DFT results

Q: What does r2SCAN+rVV10 give for a surface Pt atom (bonded to 9 Pt, and to N and Hf of the adsorbate; 0.3 Å above the adsorbate-free surface's top heavy atom) beside the adsorbed product of the step Hf(NMe2)4 → Hf(NMe2)3* + NMe2* on clean Pt(111) (coverage 0.94 × 10¹⁴ cm⁻²) (remark: the program warned about the relaxation's electronic state; the product may have lower forms)?
A: The shortest bond length Pt-Pt is 2.76 Å, the longest bond length Pt-Pt is 3.04 Å, the bond length Pt-N (to the adsorbate) is 2.12 Å and the bond length Pt-Hf (to the adsorbate) is 3.43 Å.